First-principles data

Calculations on PdNi5Se8 (I-4m2) with HSE06 yield a near-Fermi-level density of states (DOS, window half-width ≈ 0.4 eV) of 0.419 states/eV per atom.

Calculations on rhombohedral InGa3ScAlN6 (R3) with r2SCAN yield an a of 5.721 Å and a c lattice constant of 15.68 Å.

Calculations on the (101) facet of tetragonal ordered Rb2S0.5Se0.5 (P4/mmm) (slab thickness = 9.0 Å) with MS0 yield an IP of 3.03 eV.

Calculations on the (100) facet of orthorhombic ordered GaP0.6As0.4 (Imm2) (slab thickness = 7.8 Å) with r2SCAN yield an electron affinity χ of 3.99 eV.

Calculations on the (010) facet of monoclinic Sr2FeNbO6 (P2_1/c) (slab thickness = 5.6 Å) with r2SCAN+rVV10 (remark: not the ground state) yield a net magnetization of 0.50 μB per atom.

With AM05, we obtain for a neutral S vacancy (6-fold site) in Na2NbVS4 (P-6m2) (32-atom cell, from the pure elements) (remark: doubtful: it includes the strain energy of another functional's geometry) an energy of formation of 4.08 eV.

Calculations on the (100) facet of orthorhombic CdZn2Te3 (Cmc2_1) (slab thickness = 13.1 Å) with LDA yield an IP of 5.54 eV.

With mBEEF, we obtain for tetragonal PoGa2Se4 (I4/m) a volume of 28.8 Å³ per atom.

Calculations on Mg2YGe2 (I4/mmm) with GAM yield a near-Fermi-level density of states (DOS, window half-width ≈ 0.4 eV) of 0.405 states/eV per atom.

With PBEsol, we obtain for a Ta_Zr center (15-fold site) in hexagonal Zr5Ge3 (P6_3/mcm) (1 in every 20 substituted) a near-Fermi-level density of states (DOS, window half-width ≈ 0.4 eV) of 0.571 states/eV per atom.

Calculations on the (10-10) facet of trigonal Co3AuSn2 (P-3m1) (slab thickness = 11.2 Å) with r2SCAN yield a specific surface energy of 1.01 J m⁻².

Calculations on the (11-20) surface of SrSn2Ge2 (P-3m1) (9.6 Å film) with r2SCAN yield an average nearest-neighbor distance ⟨dNN⟩ of 2.843 Å, a film thickness t from the outermost nuclear positions of 7.318 Å and a shortest interatomic distance of 2.728 Å.

With HSE06, we obtain for the (010) facet of monoclinic Rb3LaCl6 (C2/m) (slab thickness = 16.0 Å) an average nearest-neighbor distance ⟨dNN⟩ of 2.919 Å, a film thickness t from the outermost nuclear positions of 15.07 Å and a shortest interatomic distance of 2.698 Å.

Calculations on the (001) surface of TaPd2 (I4/mmm) (16.7 Å film) with optB88-vdW yield an electron work function of 5.20 eV.

With r2SCAN-L, we obtain for tetragonal MnFeRh4Al2 (P4/mmm) a near-Fermi-level density of states (DOS, window half-width ≈ 0.4 eV) of 0.332 states/eV per atom, a spin polarization near the Fermi level of -3.39 % and a maximum local spin moment of 3.731 μB.

With OFR2, we obtain for monoclinic Zn2AlIn2MnS8 (C2/m) (remark: doubtful: it includes the strain energy of another functional's geometry) an alloy formation enthalpy from the R-3m parent compounds Zn2In3MnS8 and Zn2Al3MnS8 of 12.07 meV/atom.

With PBEsol+DMFT, we obtain for a Ga_Zn center in tetragonal TaIrRhZn (I-4m2) (Ga doping level: 20%) a maximum long-time d-shell magnetic moment in the paramagnetic phase of 0.038 μB and a maximum instantaneous local moment of a d shell of 1.193 μB.

Calculations on trigonal Ta2Mo2CN (P-3m1) with MACE-MPA-0 (machine-learned potential) yield an arithmetic mean of the Voigt and Reuss shear moduli of 70.54 GPa, an E_VRH of 195.2 GPa, an elastic stiffness c11 of 405.3 GPa, an elastic stiffness c12 of 151.5 GPa, an elastic stiffness c13 of 247.0 GPa and an elastic stiffness c33 of 464.2 GPa.

Calculations on a neutral Si vacancy in Ti2WSi2 (P4/mbm) (30-atom cell) with r2SCAN yield a mean outward relaxation of the nearest neighbours around the defect of -0.028 Å and a largest atomic shift in the host crystal of 0.105 Å.

Calculations on tetragonal CaRh2Al2 (P4/nmm) with PBEsol+DMFT yield a maximum long-time d-shell magnetic moment in the paramagnetic phase of 0.040 μB, a maximum instantaneous local moment of a d shell of 1.064 μB and a quasiparticle mass renormalisation of 1.037.

With HSE06, we obtain for the (001) surface of Y2Ge3 (Immm) (4.2 Å film) a near-Fermi-level density of states (DOS, window half-width ≈ 0.2 eV) of 0.876 states/eV per atom.

Calculations on an As_N center (site 1 of 4) in monoclinic Sr2TaN3 (C2/c) (1 in every 12 substituted) with LDA (remark: doubtful: it includes the strain energy of another functional's geometry) yield a substitution energy E_sub of 2.25 eV.

With HSE06, we obtain for the (110) facet of monoclinic Y8FeGa2 (C2/m) (slab thickness = 9.5 Å) a theoretical band-gap energy of 0.00 eV.

With PBEsol, we obtain for orthorhombic Sr3Ga4 (Immm) a min. optical phonon freq. at Γ (imag. as negative) of 55.97 cm⁻¹.

Calculations on a 2D form of orthorhombic WSSe (Pmma) (4-layer) with HSE12s (remark: doubtful) yield an effective mass of electrons of 0.42 m_e.

Calculations on monoclinic ZrTi2WC4 (C2/m) with r2SCAN yield a near-Fermi-level density of states (DOS, window half-width ≈ 0.4 eV) of 0.298 states/eV per atom, an arithmetic mean of the Voigt and Reuss shear moduli of 202.9 GPa, an E_VRH of 490.1 GPa, a Poisson's ratio from the Hill-averaged bulk and shear moduli of 0.208, a longitudinal sound velocity vl (polycrystalline) of 8.281 km/s and a S-wave velocity of the polycrystalline material of 5.028 km/s.

With HSE06, we obtain for Ta substituting for Y in LaY2In9 (P4/mmm) (1 in 4) (remark: doubtful) a substitution energy E_sub of 3.45 eV.

With r2SCAN, we obtain for a Mg_Ti center in tetragonal TiAgZn6 (P4/mmm) (1 in every 4 substituted) an a of 4.083 Å, a c lattice constant of 7.122 Å, an avg. dopant–NN distance (12 neighbors) of 2.805 Å and a relative variation of the volume per atom of 0.955 %.

Calculations on a Zn_Pt center (4-fold site) in trigonal Pt2Si (P31m) (1 in every 18 substituted) with r2SCAN-L (remark: doubtful: it includes the strain energy of another functional's geometry) yield a substitution energy E_sub of 0.90 eV.

Calculations on the (100) facet of tetragonal V5W2Cr (I4/mmm) (slab thickness = 6.3 Å) with r2SCAN yield an average nearest-neighbor distance ⟨dNN⟩ of 2.540 Å, a film thickness t from the outermost nuclear positions of 4.249 Å and a shortest interatomic distance of 2.446 Å.

With HSE06, we obtain for the (101) facet of tetragonal Zr4CuGa (P4/mcc) (slab thickness = 6.1 Å) (remark: doubtful: it includes the strain energy of another functional's geometry) a specific surface energy of 1.74 J m⁻².

Calculations on a neutral V_Ba center (next to 3 Ag and 4 Cu) in orthorhombic Ba4Ag3Cu (Pmm2) (32-atom supercell) with r2SCAN+SOC yield a near-Fermi-level density of states (DOS, window half-width ≈ 0.4 eV) of 0.708 states/eV per atom.